We ran PBEsol on the (110) surface of Sc5As4Se in I4/m (12.1 Å film) and found that its work function Φ is 3.92 eV.
When a (110) film of Mo4Nb4W3 (roughly 9 angstroms thick, using the ordered phase's crystallographic axes, outermost tungsten atoms replaced by tantalum) is calculated with PBEsol, the work function Φ is 4.31 eV.
When the AgAu2Cu2Pd2(001) surface in C2/m (5.9 Å thick film) is calculated with HSEsol (remark: doubtful), the work function Φ is 4.53 eV.
When the GaOTi3(110) surface in Cmcm (8.9 Å thick film) is calculated with HSE06, the work function Φ is 3.55 eV.
We ran PBEsol on the (100) surface of AgInBi in Immm (4.2 Å film) and found that its work function Φ is 4.56 eV.
When the B4Mg(001) surface in Pnma (14.8 Å thick film) is calculated with optB86b-vdW, the work function Φ is 3.87 eV.
We ran HSE06 on Cl substituting for Se in a sheet of Mo2SSeTe2 (1 in 6) (remark: doubtful) and found that its work function Φ is 4.18 eV.
We ran HSE06 on the (110) surface of ZrTi2V2N5 in I4/mmm (8.5 Å film) and found that its work function Φ is 2.77 eV.
When the NbNiTa(010) surface in Fddd (4.2 Å thick film) is calculated with r2SCAN, the work function Φ is 4.06 eV.
We ran HISS on the Al6Fe5Ni(010) surface in Cmmm (6.0 Å thick film) (remark: doubtful) and found that its work function Φ is 4.56 eV.
When the B6Sc2Ti(10-10) surface in P6/mmm (13.9 Å thick film) is calculated with PBEsol, the work function Φ is 3.61 eV.
When the Cu3Ni(11-20) surface in P-6m2 (3.7 Å thick film) is calculated with HSE06 (remark: doubtful), the work function Φ is 4.40 eV.
When a sheet of ZrTiSe2Te2 in P2/m (2 layers) is calculated with r²SCAN+SOC, the work function Φ is 5.14 eV.
When the F5Rb2Ti(010) surface in Immm (6.3 Å thick film) is calculated with PBEsol+SOC, the work function Φ is 2.48 eV.
We ran r2SCAN on the AuCu5(100) surface in Cmmm (11.0 Å thick film) and found that its work function Φ is 4.68 eV.
When the ScW(110) surface in P4/nmm (9.1 Å thick film) is calculated with PBEsol, the work function Φ is 3.95 eV.
When the Pd2Sn(10-10) surface in P-62m (6.4 Å thick film) is calculated with PBEsol, the work function Φ is 4.68 eV.
We ran r2SCAN on a (110) film of Fe5Si4W (around 8 Å in thickness, indices relative to the ordered structure's axes) and found that its work function Φ is 4.83 eV.
When Br_{Te} (site 1 of 3) in a sheet of Pt4S2Se3Te3 (substituted fraction x = 1/6) is calculated with rev-vdW-DF2 (remark: doubtful), the work function Φ is 4.18 eV.
When the (100) surface of CaPtGeSi2 in I4mm (6.4 Å film) is calculated with PBEsol, the work function Φ is 4.25 eV.
We ran OFR2 on a sheet of AlB7N4P4 in Cm (1-layer slab) (remark: doubtful: the k-mesh, or the interpolation on it, may be too coarse) and found that its work function Φ is 5.00 eV.
When the CuGe2IrLa(100) surface in I-4m2 (8.3 Å thick film) is calculated with rev-vdW-DF2, the work function Φ is 3.72 eV.
When the CoSiY(100) surface in P4/nmm (5.9 Å thick film) is calculated with LDA, the work function Φ is 3.57 eV.
We ran BEEF-vdW on the Au5Sn4(101) surface in I4/m (11.3 Å thick film) and found that its work function Φ is 4.58 eV.
We ran r2SCAN on the (110) surface of MgHf4Zn5 in P4/mmm (6.9 Å film) and found that its work function Φ is 4.18 eV.
When the Ag4Al3Cu(110) surface in P2/m (9.8 Å thick film) is calculated with N12, the work function Φ is 4.25 eV.
We ran SCAN+rVV10 on the AgAu2Zn(110) surface in P4/mmm (8.5 Å thick film) and found that its work function Φ is 4.77 eV.
We ran HSE06 on the (101) surface of SrNi4In2 in I4/mcm (11.0 Å film) and found that its work function Φ is 3.40 eV.
Experimentally, Co (fcc, Fm-3m) has a work function of 5 eV. We ran LDA on the beta-Co(110) surface (11.0 Å thick film) and found that its work function Φ is 4.78 eV.
When the CuZr8(001) surface in I4/mmm (6.3 Å thick film) is calculated with vdW-DF3-opt2, the work function Φ is 3.85 eV.
When the (101) surface of YB2C2 in I4/mcm (12.7 Å film) is calculated with optB86b-vdW, the work function Φ is 3.38 eV.
We ran r2SCAN on the Fe4Ni5(010) surface in Immm (4.4 Å thick film) (remark: doubtful: a label or description may not fit the structure that was computed) and found that its work function Φ is 4.14 eV.